N on O's site in amorphous In-Ga oxide (In:Ga = 3:1) was studied in r2SCAN (remark: a learned potential made the glass; not checked against measurements, and a related check on crystals missed; the sites that gave a value needn't be typical), where its site-to-site standard deviation of the oxygen vacancy filling energy (from ½N2, charge 0 → -1, E_F at the conduction band minimum) equals 0.39 eV.